C36 NbZn2 by r²SCAN → product of resistivity and electron mean free path along the least favourable axis 32.4 ×10⁻¹⁶ Ω m²
C13H11ClO3 in P21 by r²SCAN+rVV10 → Cl 3p PDOS per atom integrated over occupied states 5.1, occupied Cl 3p band center relative to the valence band maximum -3.27 eV
Sc4Pt2CuZn in R-3m by r²SCAN → ε′(633 nm) -3.2, dielectric loss factor ε″ at 633 nm wavelength 5.8
YSc3O6 in P21/m by r²SCAN → B/G ratio 1.99, longitudinal wave speed c_L 8.12 km/s, shear wave velocity 4.45 km/s, Debye sound velocity v_D 4.96 km/s, Debye temperature θ_D 654 K, theoretical minimum κ_L 1.9 W/mK
Rb2PaBr2Cl4 in I4/mmm by HSE → theoretical minimum direct energy gap 3.34 eV
Y5CoTe4 in I4/m by r²SCAN+rVV10 → elastic stiffness constant C16 5.0 GPa
BiCuSnSe3 in P21/m by r²SCAN+rVV10 → electron effective mass along a direction 2° from [100] 0.17 m_e, electron m* (∥ b) 0.25 m_e, electron effective mass at 2° from the normal to the ab plane 0.64 m_e
Rb2NiMnCl6 in R-3m by r²SCAN+U+rVV10 → magnetisation μ_0M 0.14 T